At the PBEsol level, polar orthorhombic (Pca21) Hf0.5Zr0.5O2 with Gd on 6.25% of the cation sites and compensating vacancies on 1.56% of the O sites (clamped to the polar phase's (111) plane at -2% biaxial strain, in its own lowest orientation, one quasi-random Hf15Zr15Gd2O63 cell) (remark: not checked against measurements) shows an energy relative to the polar orthorhombic Pca2_1 film of -0.6 meV per formula unit.